Calculated properties

We ran DFT-r2SCAN on ScZr2N3 [Immm] (remark: metallic, and in good metals electrons carry most of the heat) and found that its κe (Wiedemann–Franz, 300 K) is 56 W m-1 K-1, its Pugh ratio (K/G) is 1.44, its longitudinal wave velocity is 8.70 km s⁻¹, its shear wave velocity is 5.23 km s⁻¹, its mean acoustic wave velocity is 5.78 km s⁻¹, its Debye temp. is 756 K and its minimum lattice thermal conductivity κ_min is 2.1 W m-1 K-1.